{"compound": "splitting of CCHCHC(O)CHC* into co-products CHCHC* and CCHCO* on the (111) face of rhodium", "method": "optB88-vdW//rev-vdW-DF2", "remark": "the same calculation in rev-vdW-DF2 missed its lab check", "intrinsic activation energy of the surface step, from the adsorbed reactant [eV]": 0.84}
{"compound": "decomposition of chemisorbed or physisorbed CoH(PF₃)₄ to surface-bound Co(PF₃)₄ and H on Al/Co-terminated CoAl(110)", "method": "r²SCAN+rVV10//rev-vdW-DF2", "remark": "the same calculation in rev-vdW-DF2 missed its lab check; the slab's lower magnetic state isn't used", "intrinsic activation energy of the surface step, from the adsorbed reactant [eV]": 0.38, "Ea,app (from the gas-phase reactant) [eV]": -0.24}
{"compound": "decomposition of surface-bound CHC(O)CHC(C)O to surface-bound CC(O)CHC(C)O and hydrogen adatom on Mo(111)", "method": "rev-vdW-DF2", "remark": "this method missed its lab check", "intrinsic activation energy of the surface step, from the adsorbed reactant [eV]": 0.91}
{"compound": "decomposition of surface-bound CH₃N(CH)CH₃ to surface-bound CH₃N(CH)CH₂ and hydrogen adatom on Ir(111)", "method": "optB88-vdW//rev-vdW-DF2", "remark": "the same calculation in rev-vdW-DF2 missed its lab check", "intrinsic activation energy of the surface step, from the adsorbed reactant [eV]": 0.96}
{"compound": "cleavage of hydrogen from surface-bound CH₃CH₂CH₃, with CH₃CH₂CH₂ and H both staying adsorbed, on NiSi₂(111) terminated by silicon", "method": "RPBE//rev-vdW-DF2", "remark": "the reactant is unbound in this method, so this means little", "intrinsic activation energy of the surface step, from the adsorbed reactant [eV]": 1.75}
{"compound": "reaction SiN(C(CH3)(NCH3))(CH3)* → Me-amd* + Si* on Ni-terminated δ-Ni2Si(100) (axes b < a < c)", "system": "Me-amd: N,N'-dimethylacetamidinate", "method": "RPBE//rev-vdW-DF2", "remark": "the surface itself rearranges", "intrinsic activation energy of the surface step, from the adsorbed reactant [eV]": 0.92}
{"compound": "the reaction Al(acac)(CH3)* → Al(CH3)* + acac* on Ni(111)", "system": "acac: acetylacetonate", "method": "r²SCAN+rVV10//rev-vdW-DF2", "remark": "the same calculation in rev-vdW-DF2 missed its lab check", "intrinsic activation energy of the surface step, from the adsorbed reactant [eV]": 0.92}
{"compound": "breakdown of CH₂C(C)CH* into CH₂CC* and CH* on an Ru(0001) surface carrying a preadsorbed O layer of 3.9 atoms per nm²", "system": "lateral cell area: 1.02 nm²", "method": "RPBE//rev-vdW-DF2", "intrinsic activation energy of the surface step, from the adsorbed reactant [eV]": 0.67, "Ea,rev (from separately adsorbed products) [eV]": 0.91, "change in apparent activation energy relative to the clean surface, both measured from the gas phase [eV]": 0.79}